Simulation summary

compound & space group & case & method & remark & result \\
\hline
rhombohedral Li2NaInCl6 & R3 & biaxial ε∥ = -0.8%, (10-10) plane & CAM-B3LYP & - & theoretical smallest direct gap 8.119 eV; energy relative to the unstrained cell 0.377 meV/atom; mean in-plane stress, positive in tension -0.340 GPa \\
chalcopyrite ZnSiN2 & - & - & HSE06 hybrid DFT & - & theoretical band gap 4.60 eV \\
CsVN2 & Fd-3m & - & optB88-vdW & - & volume 18.4 Å³ per atom \\
trigonal ZrWN & P31m & - & HSEsol & - & density of states within about 0.2 eV of the Fermi level 0.244 states/eV per atom \\
tetragonal Ga3Al2N2As3 & I-4m2 & using the Ga3Al2N2P3 cell parameters & r²SCAN+SOC & - & theoretical band gap 0.00 eV \\
monoclinic InGa2As3 & C2/m & - & DFT (PBEsol) & without LO-TO splitting & highest zone-center phonon frequency 261 cm⁻¹ \\
rhombohedral CdAlPSe & R3m & - & DFT (PBEsol) & - & hole mass (harmonic mean over directions) 0.282 m_e; shear modulus (Hill average) 28.40 GPa; Young's modulus (Hill average) 74.76 GPa; elastic constant C11 107.6 GPa; elastic constant C12 45.08 GPa \\
MgCd3Sn2O8 & R-3m & - & TASK & - & mean electron effective mass 0.26 electron masses \\
orthorhombic RbKGaF5 & Pmmm & - & DFT (PBEsol) & - & static dielectric constant 7.0 \\
orthorhombic RuPtO4 & Cmmm & biaxial ε∥ = +2.4%, (001) plane & r²SCAN+SOC & - & density of states within about 0.2 eV of the Fermi level 0.540 states/eV per atom; energy relative to the unstrained cell 15.14 meV/atom; mean in-plane stress, positive in tension 9.132 GPa \\
BaIrSiO6 & P312 & -1% uniaxial strain along [11-20] & r2SCAN meta-GGA & - & density of states within about 0.2 eV of the Fermi level 0.196 states/eV per atom; spin polarisation near the Fermi level 64.89 %; largest spin moment on one atom 1.265 μB; energy relative to the unstrained cell 0.681 meV/atom; uniaxial stress, positive in tension -1.580 GPa \\
Nb3Pd & Pm-3n & on the lattice of V3Pd & r2SCAN meta-GGA & - & density of states within about 0.2 eV of the Fermi level 0.869 states/eV per atom \\